Relaxed structures from a DFT study of one N atom on free-standing graphene with a six-atom hole (one ring) whose 6 rim atoms are replaced by O

They can include metastable forms, forms that only their symmetry keeps from distorting, and reference structures, such as a clean host or a free molecule. Many lattices were held, and may come from another functional. Learned potentials proposed many of the starting structures, and made any amorphous part.

A sheet (60 C, 1 N and 6 O atoms, net moment 1 μB), relaxed in r2SCAN+rVV10:
67
Lattice="14.7365 0 0 -7.3683 12.7622 0 0 0 14" pbc="T T F"
C 3.639 0.701 6.239
C 6.12 0.706 6.242
C 8.596 0.71 6.245
C 11.068 0.72 6.247
O 2.442 1.411 6.238
C 4.883 1.402 6.242
C 7.358 1.42 6.24
C 9.831 1.411 6.24
O 12.272 1.412 6.236
O -0.001 2.822 6.238
C 2.431 2.804 6.247
C 4.897 2.827 6.248
C 7.361 2.829 6.238
C 9.828 2.834 6.235
C 12.299 2.802 6.237
C -1.215 3.503 6.239
C 1.211 3.509 6.247
C 6.123 3.535 6.248
C 8.602 3.537 6.235
C 11.072 3.53 6.236
C -1.23 4.931 6.241
C 11.06 4.948 6.241
C 8.601 4.961 6.241
C -2.45 5.654 6.241
C -0.002 5.656 6.248
C 9.824 5.663 6.248
C -2.451 7.083 6.239
C -0.002 7.071 6.248
C -3.686 7.8 6.244
C -1.233 7.791 6.238
C -3.696 9.22 6.239
C -1.24 9.22 6.235
C -4.913 9.946 6.246
C -2.462 9.929 6.235
C -0.006 9.931 6.242
O 7.423 9.915 6.204
O -4.916 11.335 6.236
C -0.01 11.341 6.249
C -2.481 11.355 6.237
O 4.873 11.387 6.205
C -3.725 12.054 6.237
C -1.247 12.054 6.242
C 3.656 3.535 6.255
C 1.231 4.935 6.255
C 3.675 4.954 6.274
C 6.134 4.966 6.262
C 2.451 5.661 6.274
C 4.915 5.675 6.29
C 7.368 5.674 6.253
C 2.455 7.095 6.29
C 7.373 7.095 6.278
C 9.826 7.093 6.257
C 1.231 7.797 6.263
C 8.612 7.815 6.27
C 1.228 9.219 6.254
C 8.608 9.239 6.255
C 2.456 9.934 6.279
C 2.46 11.367 6.271
C 1.228 12.057 6.259
C 3.695 12.075 6.256
C 4.931 7.105 6.354
C 3.685 7.824 6.354
C 6.155 7.792 6.368
C 3.668 9.227 6.368
C 6.224 9.247 6.619
C 4.894 10.015 6.62
N 5.665 9.814 7.796

A sheet (60 C, 1 N and 6 O atoms, net moment 1 μB), relaxed in r2SCAN+rVV10:
67
Lattice="14.7365 0 0 -7.3683 12.7622 0 0 0 14" pbc="T T F"
O 4.499 11.731 6.099
N 5.512 11.032 6.788
C 3.553 12.221 6.951
C 11.004 0.789 7.333
O 12.217 1.456 7.264
C 3.752 9.246 7.341
C 5.085 9.89 7.305
C 2.503 9.963 7.286
C 2.429 11.407 7.261
C 1.266 9.241 7.429
O -0.006 2.83 7.494
C 12.283 2.824 7.486
C -1.221 3.514 7.528
C 0.015 7.084 7.546
C 2.473 7.103 7.526
C 1.254 7.812 7.487
C 3.715 7.828 7.524
C 0.013 9.937 7.534
C 1.211 12.069 7.543
C 9.799 1.443 7.646
C 1.207 3.512 7.574
C -1.224 4.939 7.591
C 1.235 4.941 7.565
C 0.007 5.666 7.559
C 2.458 5.667 7.592
C -1.219 7.797 7.6
C -1.225 9.224 7.607
C -0.015 11.344 7.61
C 3.626 0.693 7.727
C 8.578 0.72 7.668
O 2.429 1.407 7.69
C 2.421 2.801 7.655
C 9.817 2.851 7.731
C 3.646 3.529 7.71
C 11.066 3.543 7.65
C 3.671 4.947 7.679
C 11.067 4.953 7.723
C -2.443 5.66 7.662
C -2.437 7.088 7.676
C 4.923 7.085 7.699
C 6.228 9.141 7.732
C -2.456 9.925 7.689
C -2.487 11.351 7.714
C -3.736 12.045 7.738
C -1.255 12.051 7.704
C 6.107 0.703 7.752
C 4.869 1.396 7.757
C 7.344 1.421 7.769
C 4.884 2.821 7.775
C 7.353 2.828 7.828
C 6.112 3.531 7.83
C 8.594 3.539 7.823
C 6.129 4.954 7.841
C 4.908 5.665 7.751
C 9.832 5.656 7.818
C 9.844 7.078 7.827
C -3.674 7.795 7.755
C 6.171 7.763 7.823
C -3.691 9.214 7.751
C 8.616 9.203 7.84
O 7.402 9.847 7.835
C -4.918 9.93 7.791
O -4.928 11.322 7.757
C 8.607 4.954 7.859
C 7.376 5.655 7.887
C 7.398 7.057 7.901
C 8.624 7.783 7.874

A sheet (60 C, 1 N and 6 O atoms, net moment 3 μB), relaxed in r2SCAN+rVV10:
67
Lattice="14.7365 0 0 -7.3683 12.7622 0 0 0 14" pbc="T T F"
C 3.643 0.705 6.18
C 6.124 0.708 6.182
C 8.607 0.708 6.182
C 11.088 0.705 6.183
O 2.443 1.413 6.178
C 4.887 1.404 6.181
C 7.366 1.422 6.182
C 9.844 1.404 6.183
O 12.289 1.413 6.183
O -0.003 2.825 6.181
C 2.429 2.806 6.181
C 4.898 2.83 6.182
C 7.366 2.83 6.182
C 9.833 2.83 6.182
C 12.302 2.806 6.183
C -1.216 3.51 6.183
C 1.211 3.51 6.182
C 3.657 3.534 6.182
C 6.125 3.539 6.182
C 8.606 3.539 6.182
C 11.074 3.534 6.183
C -1.232 4.937 6.182
C 1.227 4.936 6.182
C 3.673 4.953 6.182
C 6.131 4.967 6.182
C 8.6 4.967 6.182
C 11.058 4.953 6.182
C -2.453 5.66 6.182
C -0.003 5.66 6.182
C 2.448 5.661 6.182
C 4.912 5.672 6.182
C 7.366 5.687 6.182
C 9.819 5.672 6.182
C -2.456 7.093 6.182
C -0.003 7.077 6.182
C 2.451 7.092 6.182
C 4.915 7.103 6.182
C 7.366 7.104 6.181
C 9.816 7.103 6.181
C -3.695 7.811 6.182
C -1.237 7.797 6.182
C 1.231 7.796 6.182
C 3.689 7.811 6.182
C 6.136 7.827 6.181
C 8.595 7.827 6.181
C -3.711 9.23 6.181
C -1.243 9.225 6.182
C 1.238 9.225 6.182
C 3.706 9.23 6.181
C 6.152 9.254 6.18
C 8.579 9.254 6.179
C -2.47 9.934 6.181
C -0.003 9.934 6.182
C 2.465 9.934 6.181
O 7.366 9.939 6.177
C -4.939 9.958 6.179
C 4.934 9.958 6.181
C -0.003 11.342 6.182
O -4.925 11.351 6.176
C -2.481 11.36 6.181
C 2.476 11.36 6.182
O 4.92 11.352 6.18
C -3.725 12.06 6.179
C -1.244 12.056 6.182
C 1.239 12.056 6.182
C 3.72 12.06 6.182
N -7.283 12.724 7.824

A sheet (60 C, 1 N and 6 O atoms, net moment 1 μB), relaxed in r2SCAN+rVV10:
67
Lattice="14.7365 0 0 -7.3683 12.7622 0 0 0 14" pbc="T T F"
O 7.597 9.673 5.75
C 8.744 9.132 6.238
C 6.46 9.215 6.419
C 7.428 7.049 6.505
C 8.694 7.738 6.47
C -4.855 9.897 6.493
O -4.894 11.294 6.48
C 6.229 7.8 6.565
C 7.397 5.65 6.69
C 9.88 7.04 6.725
C -3.662 9.189 6.749
C -3.737 12.045 6.705
C 3.622 0.7 6.797
O 2.436 1.436 6.814
C 6.118 3.549 6.843
C 8.622 4.938 6.812
C 6.145 4.98 6.781
C -3.649 7.769 6.82
C -2.497 11.35 6.846
C 6.094 0.714 6.939
C 4.864 1.411 6.867
C 2.441 2.828 6.927
C 4.891 2.84 6.859
C 7.351 2.837 6.913
C 8.602 3.529 6.94
C 3.662 3.566 6.896
C 3.695 4.993 6.945
C 9.855 5.625 6.854
C 4.936 5.728 6.858
C 4.973 7.169 6.866
C -2.458 9.92 6.886
C 7.328 1.431 6.999
C 11.081 4.923 7.014
C -2.431 5.636 7.048
C 2.475 5.697 7.048
C -2.427 7.063 6.987
C -1.247 9.215 7.047
N 5.894 10.212 7.002
C -1.279 12.059 6.972
C 9.818 2.833 7.101
C 1.227 3.529 7.064
C 11.076 3.514 7.142
C -1.212 4.918 7.122
C 1.255 4.956 7.095
C 0.012 5.657 7.131
C 0.012 7.074 7.147
C 2.49 7.14 7.135
C -1.221 7.785 7.074
C 3.72 7.893 7.13
C -0.058 11.349 7.133
C 8.551 0.726 7.166
C 9.786 1.425 7.238
O 0.023 2.829 7.177
C -1.207 3.487 7.193
C 1.238 7.813 7.211
C -0.037 9.938 7.175
C 12.298 2.787 7.284
C 1.192 9.232 7.301
C 1.155 12.078 7.263
C 3.638 9.296 7.431
C 10.995 0.745 7.498
O 12.225 1.41 7.512
C 2.388 9.959 7.487
C 2.351 11.399 7.52
C 4.747 10.203 7.584
C 3.533 12.14 7.755
O 4.573 11.418 8.25

A sheet (60 C, 1 N and 6 O atoms, net moment 1 μB), relaxed in r2SCAN+rVV10:
67
Lattice="14.7365 0 0 -7.3683 12.7622 0 0 0 14" pbc="T T F"
N 7.368 10.468 6.138
O 7.367 9.949 7.555
C 3.645 0.715 7.833
C 6.127 0.719 7.832
C 8.607 0.719 7.832
C 11.088 0.715 7.832
O 2.446 1.421 7.833
C 4.889 1.415 7.829
C 7.367 1.433 7.825
C 9.845 1.414 7.829
O 12.288 1.421 7.832
O -0.002 2.833 7.843
C 2.431 2.814 7.834
C 4.9 2.841 7.822
C 7.367 2.841 7.814
C 9.834 2.841 7.822
C 12.303 2.814 7.834
C -1.214 3.517 7.84
C 1.211 3.517 7.84
C 3.657 3.542 7.828
C 8.607 3.55 7.812
C 11.076 3.542 7.828
C 6.127 3.55 7.812
C -1.23 4.944 7.846
C 1.228 4.944 7.846
C 3.673 4.962 7.83
C 6.133 4.978 7.802
C 8.601 4.978 7.802
C 11.061 4.962 7.83
C -2.451 5.668 7.842
C 2.448 5.668 7.842
C 4.911 5.68 7.815
C 7.367 5.699 7.788
C 9.823 5.68 7.816
C -2.454 7.1 7.85
C 2.451 7.101 7.849
C 4.912 7.11 7.815
C 7.367 7.117 7.773
C 9.822 7.11 7.816
C -3.691 7.819 7.84
C 3.688 7.819 7.84
C 6.134 7.834 7.784
C 8.6 7.834 7.785
C 6.11 9.252 7.773
C 8.623 9.252 7.774
C -4.919 9.977 7.826
C 4.916 9.977 7.825
O -4.914 11.355 7.828
C -2.475 11.371 7.847
C 2.472 11.371 7.846
O 4.911 11.355 7.827
C -3.717 12.07 7.836
C -1.24 12.067 7.844
C 1.237 12.067 7.843
C 3.714 12.07 7.835
C -0.001 5.667 7.852
C -0.001 7.085 7.86
C -1.234 7.806 7.86
C 1.232 7.806 7.86
C -3.699 9.241 7.853
C -1.239 9.235 7.862
C 1.236 9.235 7.862
C 3.697 9.241 7.852
C -2.463 9.945 7.859
C -0.001 9.944 7.86
C 2.46 9.945 7.859
C -0.001 11.353 7.85

A sheet (60 C, 1 N and 6 O atoms, net moment 1 μB), relaxed in r2SCAN+rVV10:
67
Lattice="14.7365 0 0 -7.3683 12.7622 0 0 0 14" pbc="T T F"
C 3.67 0.706 6.23
C 6.152 0.709 6.234
C 8.628 0.711 6.239
C 11.103 0.715 6.241
O 2.473 1.415 6.232
C 4.913 1.405 6.237
C 7.39 1.422 6.239
C 9.866 1.409 6.238
O 12.307 1.416 6.232
O 0.027 2.828 6.226
C 2.46 2.808 6.239
C 7.391 2.831 6.248
C 9.858 2.832 6.24
C 12.327 2.804 6.231
C -1.187 3.51 6.227
C 1.239 3.513 6.234
C 8.633 3.536 6.248
C 11.102 3.534 6.236
C -1.204 4.936 6.224
C 1.258 4.94 6.236
C 11.087 4.952 6.236
C -2.425 5.659 6.225
C 0.026 5.661 6.223
C -2.431 7.091 6.218
C 0.025 7.077 6.215
C -3.66 7.806 6.228
C -1.205 7.797 6.207
C 1.26 7.802 6.224
C -3.67 9.232 6.218
C -1.209 9.225 6.205
C 1.257 9.223 6.213
C -2.43 9.937 6.209
C 0.025 9.935 6.209
C 2.486 9.936 6.242
C -4.875 9.958 6.233
O -4.871 11.335 6.228
C 0.025 11.345 6.224
C -2.444 11.359 6.216
O 4.916 11.376 6.195
C -3.689 12.058 6.224
C -1.211 12.058 6.223
C 1.262 12.061 6.241
C 3.734 12.07 6.249
C 4.926 2.83 6.251
C 3.685 3.538 6.253
C 6.153 3.536 6.259
C 3.704 4.958 6.269
C 6.164 4.967 6.282
C 8.629 4.962 6.259
C 2.48 5.665 6.256
C 4.944 5.679 6.296
C 7.398 5.672 6.282
C 9.851 5.668 6.252
C 2.485 7.099 6.26
C 7.403 7.096 6.319
C 9.843 7.1 6.257
C 3.714 7.828 6.322
C 8.632 7.815 6.293
C 3.694 9.233 6.325
C 8.58 9.274 6.288
C 2.496 11.37 6.251
C 4.963 7.109 6.351
C 6.187 7.799 6.394
N 7.453 9.968 6.359
C 6.26 9.271 6.56
C 4.936 10.006 6.562
O 5.549 9.749 7.805

A sheet (60 C, 1 N and 6 O atoms, net moment 1 μB), relaxed in r2SCAN+rVV10:
67
Lattice="14.7365 0 0 -7.3683 12.7622 0 0 0 14" pbc="T T F"
C 6.098 0.72 6.08
C 8.564 0.73 6.058
C 7.333 1.441 6.054
C 9.801 1.43 6.091
C 7.349 2.848 6.086
C 9.821 2.843 6.065
C 8.598 3.544 6.062
C 11.08 3.522 6.102
C 11.083 4.934 6.056
C 8.614 4.961 6.087
C -2.428 5.643 6.08
C 9.85 5.644 6.051
C -2.421 7.073 6.053
C 9.87 7.061 6.089
C -3.652 7.783 6.054
C -1.211 7.79 6.087
C -3.664 9.205 6.087
C -1.232 9.22 6.063
C -2.45 9.928 6.063
C -0.013 9.941 6.09
C -2.492 11.359 6.101
C -0.04 11.353 6.054
C -1.271 12.067 6.056
C 1.177 12.08 6.093
C 3.629 0.704 6.212
C 4.867 1.414 6.159
C 4.889 2.842 6.221
C 12.301 2.796 6.207
C -1.207 3.496 6.215
C 6.116 3.558 6.185
C -1.212 4.923 6.16
C 0.014 5.657 6.223
C 7.391 5.671 6.209
C 0.021 7.076 6.187
C 1.213 9.238 6.214
C -3.731 12.052 6.203
C 11.02 0.747 6.259
O 2.438 1.423 6.279
O 12.244 1.408 6.326
O 0.012 2.824 6.281
C 2.436 2.818 6.301
C 1.22 3.52 6.302
C 3.661 3.551 6.312
C 1.243 4.948 6.313
C 6.138 4.982 6.281
C 7.427 7.073 6.337
C 1.243 7.808 6.284
C 8.67 7.767 6.266
C -4.866 9.919 6.254
C 2.409 9.969 6.343
O -4.905 11.309 6.321
C 2.388 11.393 6.272
C 3.686 4.975 6.395
C 2.463 5.681 6.396
C 4.925 5.703 6.432
C 2.474 7.118 6.434
C 8.714 9.167 6.439
C 3.58 12.132 6.446
C 4.942 7.133 6.613
C 3.704 7.847 6.615
C 6.236 7.787 6.643
C 3.623 9.295 6.648
O 7.601 9.772 6.926
O 4.659 11.47 6.934
C 6.452 9.074 7.166
C 4.63 10.126 7.171
N 5.649 9.783 7.949

A sheet (60 C and 6 O atoms), relaxed in r2SCAN+rVV10:
66
Lattice="14.7365 0 0 -7.3683 12.7622 0 0 0 14" pbc="T T F"
O 4.97 11.391 6.241
C 11.117 0.713 6.346
O 12.315 1.423 6.332
C 9.863 2.821 6.347
C 12.331 2.815 6.349
C 8.634 3.515 6.348
C 11.1 3.534 6.348
C 8.631 4.935 6.344
C 9.839 5.66 6.349
C 3.758 12.07 6.345
C 3.64 0.702 6.404
C 6.134 0.698 6.392
C 8.63 0.699 6.373
O 2.453 1.43 6.399
C 4.894 1.394 6.394
C 7.382 1.406 6.375
C 9.871 1.397 6.355
O 0.027 2.848 6.376
C 2.453 2.823 6.399
C 4.915 2.82 6.389
C 7.387 2.812 6.362
C -1.19 3.526 6.368
C 1.237 3.535 6.393
C 3.681 3.544 6.401
C 6.145 3.517 6.375
C 6.159 4.945 6.38
C -1.208 4.955 6.379
C 1.26 4.961 6.405
C 3.707 4.966 6.414
C 11.08 4.955 6.355
C 7.398 5.633 6.358
C -2.435 5.673 6.371
C 0.022 5.681 6.399
C 2.487 5.682 6.422
C 4.953 5.678 6.414
C 7.403 7.037 6.382
C -2.447 7.105 6.385
C 0.021 7.095 6.407
C 2.502 7.118 6.436
C 9.824 7.095 6.365
C -3.7 7.817 6.387
C -1.224 7.809 6.4
C 1.269 7.816 6.419
C 8.601 7.81 6.386
C -3.762 9.235 6.411
C -1.246 9.235 6.408
C 1.27 9.235 6.407
C 8.446 9.224 6.429
C -2.496 9.935 6.414
C 0.012 9.936 6.406
C 2.524 9.941 6.406
C -5.042 9.95 6.426
O -4.961 11.349 6.431
C 0.012 11.342 6.403
C -2.492 11.357 6.414
C 2.515 11.369 6.385
C -1.24 12.047 6.404
C -3.745 12.053 6.417
C 1.265 12.051 6.391
C 4.988 7.115 6.453
C 3.748 7.843 6.468
C 6.233 7.776 6.45
C 3.767 9.252 6.465
C 6.453 9.245 6.588
C 5.072 10.026 6.571
O 5.854 9.785 7.759
